Calculated properties

Crystal, System, Functional, Remark, Result
α-cristobalite SiO2(101) surface with 4.9 single silanol groups per nm², "band of the scissor of CH2 bonded to C and Zn (one mode per cell) at the reacting site after the step Hf-O-H* + ZnEt2 → Hf-O-ZnEt* + C2H6 (earlier: HfCl4 binds at O-H and loses Cl as HCl, then H2O replaces the grafted group's Cl with OH, releasing HCl (three times)), 1.6 nm² supercell", PBEsol, not checked against measurements; another conformer than in r2SCAN+rVV10; the product may have lower forms, "infrared intensity (per cell, field normal to the surface) 1.4 km/mol"
Si(001)-(2×1) surface terminated with hydrogen except at the reaction site, "band of the rock of SiH3 bonded to Ge (2 modes per cell) at the reacting site after the step SiH3CH3(g) → SiH3* + CH3* (at neighbouring atoms of two dimers in one row (bare Ge and bare Ge)), 2.4 nm² supercell", PBEsol, not checked against measurements; the product may have lower forms, "infrared intensity (per cell, field normal to the surface) 0.7 km/mol"
β-Si3N4(0001) with 6.0 NH2 and 6.0 NH per nm², "band of the scissor of NH2 bonded to Hf and Si (one mode per cell) at the reacting site before the step N-Hf(NH2)(NEtMe)2* + NH3 → N-Hf(NH2)2(NEtMe)* + HNEtMe (earlier: Hf(NEtMe)4 binds at N-H and loses NEtMe as HNEtMe, then NH3 replaces the grafted group's NEtMe with NH2, releasing HNEtMe), 1.5 nm² cell", PBEsol, "not checked against measurements; rough, from few k-points", "infrared intensity (per cell, summed over both in-plane directions) 71 km/mol"
"Ru(0001), with a quarter layer of O in hcp hollows (2×2)", "band of the antisymmetric C-H stretch of CH3 bonded to Ru (2 modes per cell) at the reacting site after the step Pt(MeCp)Me3 → Pt(MeCp)Me2* + Me*, 1.0 nm² cell", r2SCAN+rVV10, not checked against measurements; the product may have lower forms, "infrared intensity (per cell, field normal to the surface) 0.9 km/mol"
amorphous HfO2 with 6.7 OH/nm², "band of the O-H stretch of hydrogen-bonded OH bonded to two Hf (the lower in wavenumber of 2 such; one mode per cell) at the reacting site after the step O-H* + MoO2Cl2 → O-MoO2Cl* + HCl, 1.2 nm² supercell", rev-vdW-DF2, "not checked against measurements; one small patch, and a learned potential made the glass; the product may have lower forms", "infrared intensity (per cell, field normal to the surface) 81 km/mol"